Task: estimate the PBEsol result for Si: the Si(001) surface with 1 As, 1 Si and 2 H added, structure 846a25.
Answer: energy difference ΔE with respect to the starting configuration -0.23 eV